Simulation summary

Q: What does rev-vdW-DF2 give for Y6Sc4InGaN12 [C2/m] (remark: doubtful: it includes the strain energy of another functional's geometry)?
A: The ΔE_mix vs. P2/m Y3Sc2InN6 and P2/m Y3Sc2GaN6 is 0.927 meV per atom.